First-principles data

reactant complex of the gas-phase reaction Ru(C2H5)Cp(CO) + Si(OH)(CH3)(OSiH3)2 → RuH(OSi(CH3)(OSiH3)2)(C2H5)Cp(CO), singlet; second reactant: a molecular model of a silanol beside a methyl; surface modeled: a low-k organosilicate | ωB97M-V//ωB97X-D3(BJ) (remark: not checked against measurements) | enthalpy relative to the separated reactants at 298 K: -44.9 kJ mol⁻¹
reactant complex of the gas-phase oxidative addition Ru(chd)(CO)2 + SiH2Cl2 → RuH(SiHCl2)(chd)(CO)2, singlet; chd: 1,3-cyclohexadiene | ωB97M-V//ωB97X-D3(BJ) (remark: not checked against measurements) | enthalpy relative to the separated reactants at 298 K: -55.7 kJ mol⁻¹